Simulation summary

At the r2SCAN + spin-orbit coupling level, conduction-band electrons in AgSnVO5 [C2/c] shows a highest power factor over relaxation time (300 K) of 4.8 ×10¹⁰ W/(m K² s), a highest power factor over relaxation time (600 K) of 13 ×10¹⁰ W/(m K² s) and a highest power factor over relaxation time (900 K) of 20 ×10¹⁰ W/(m K² s).
According to r2SCAN+rVV10, SiSe2 [P21/c] has a rms displacement along one axis at 0 K (Si) of 0.051 Å and a rms displacement along one axis at 0 K (Se) of 0.049 Å.
At the DFT-r2SCAN level, La2Pd2O7 [Fd-3m] shows an energy above hull of 0.0 meV/atom, a cohesive energy of 5.29 eV/atom and a density of 6.90 g/cm³.
At the DFT-r2SCAN level, La3InS6 [P21212] shows a highest polar longitudinal frequency of 370 cm-1.
At the DFT-r2SCAN level, rhombohedral BaTiO3 [R3m] shows a rms displacement along one axis at 0 K (Ba) of 0.034 Å, a rms displacement along one axis at 0 K (Ti) of 0.038 Å and a rms displacement along one axis at 0 K (O) of 0.057 Å.
According to r2SCAN+rVV10, ordered Mg0.5Cd0.5Te [Cm] has a mean phonon frequency (Mg) of 229 cm-1, a mean phonon frequency (Cd) of 94 cm-1 and a mean phonon frequency (Te) of 100 cm-1.
At the DFT-r2SCAN level, chalcopyrite ZnSiP2 [I-42d] (remark: signs depend on the cell's orientation) shows an electrons' part of the Pockels coefficient (r41) of -2.32 pm/V and an electrons' part of the Pockels coefficient (r63) of -2.34 pm/V.
According to DFT-r2SCAN, tetragonal Fe3B [I-4] has a mean linear thermal expansion at 300 K of 10.0 ppm/K, a mean linear thermal expansion from 300 to 1000 K of 11.3 ppm/K, a fully quasi harmonic thermal expansion at 300 K of 10.5 ppm/K, a mean Gruneisen parameter at 300 K of 1.61, a thermal pressure at 300 K of 5.8 MPa/K and a zero point swelling of 0.72 % of volume.